Calculated properties

Calculations on KCu₃S₂ [C2/m, No. 12] (element: Cu, temperature: 600, vacancies: 0) with PET-MAD corrected by r2SCAN, by classical dynamics (remark: an upper limit) yield a log10 of Cu's ionic conductivity (or its upper limit) at 600 K in the perfect crystal, in dynamics under a potential corrected by DFT of -3.20 S/cm.